Computed values

1. InAl(BO3)2 (R-3): r2SCAN, harmonic lowest optical phonon at Γ (negative if imaginary) by r2SCAN 200 cm⁻¹, highest phonon at Γ without the LO shift by r2SCAN 1258 cm⁻¹, lowest phonon among the waves that double the cell (negative if imaginary) by r2SCAN 124 cm⁻¹, most imaginary phonon (negative, or 0 if there is none) by r2SCAN 0 cm⁻¹, top of the phonon spectrum by r2SCAN 1422 cm⁻¹, mean phonon frequency by r2SCAN 571 cm⁻¹
2. Ba₂Ge₅Si₃O₁₈ (#174): r2SCAN, harmonic lowest optical phonon at Γ (negative if imaginary) by r2SCAN 63 cm⁻¹, highest phonon at Γ without the LO shift by r2SCAN 1088 cm⁻¹, lowest phonon among the waves that double the cell (negative if imaginary) by r2SCAN -28 cm⁻¹, most imaginary phonon (negative, or 0 if there is none) by r2SCAN -28 cm⁻¹, top of the phonon spectrum by r2SCAN 1133 cm⁻¹